Compound  Space group  Method  Remark  Mixing energy relative to BaTeO3 and SrTeO3 in the P21/m structure [meV per atom]
BaSrTe2O6  Pm  SevenNet-0+D3(BJ) (machine-learned potential)  doubtful: the cell and its end members may not have kept one structure  8.031